Calculated properties

ZrTl (P4/mmm) was studied in r²SCAN, where its average QTAIM charge of Zr equals 1.00 e and its average QTAIM charge of Tl equals -1.00 e.